Formula, System, Theory, Remark, Result
(2×2)-O_fcc/Ir(111) at θ_O = 0.25, "Al atom (bonded to 3 C, and to O of the surface) of intact adsorbed AlEt3, adsorbed at a surface density of 0.98 × 10¹⁴ per cm²", PBEsol ΔSCF on r²SCAN+rVV10 geometries, "not checked against measurements; at best metastable, as a reacted form is lower", "core-level Al 2p3/2 binding-energy shift (relative to Al bonded to 3 C in gaseous AlEt3, after adding the adsorbate-free surface's work function) -1.59 eV"
clean α-Al2O3(0001), "surface Al atom (bonded to 6 O; 0.7 Å below the adsorbate-free surface's top heavy atom) beside reacted SiH3Cl (split into SiH3 (on O) and Cl (on Al)), adsorbed at a surface density of 0.73 × 10¹⁴ per cm²", HSE06 ΔSCF on r²SCAN+rVV10 geometries, "its lab check passed, but had no case like this; other products may be lower", ΔBE(Al 2p3/2) vs. the substrate peak 0.07 eV
clean AlN(10-10) surface, "surface Al atom (bonded to 3 N, and to F of the adsorbate; 0.1 Å above the adsorbate-free surface's top heavy atom) beside reacted CF2 (split into CF (on Al and N) and F (on Al)), adsorbed at a surface density of 1.08 × 10¹⁴ per cm²", HSE06 ΔSCF on r²SCAN+rVV10 geometries, "its lab check passed, but had no case like this; other products may be lower", ΔBE(Al 2p3/2) vs. the substrate peak 0.92 eV
clean RuAl(110) surface, "surface Al atom (bonded to 6 Ru and 4 Al, and to Cl and Si of the adsorbate; level with the adsorbate-free surface's top heavy atom) beside reacted SiCl2 (split into ClSi (on Al and Ru) and Cl (on Al and Ru)), adsorbed at a surface density of 1.00 × 10¹⁴ per cm²", RPBE ΔSCF on r²SCAN+rVV10 geometries, "its lab check passed, but had no case like this; other products may be lower", ΔBE(Al 2p3/2) vs. the substrate peak 0.95 eV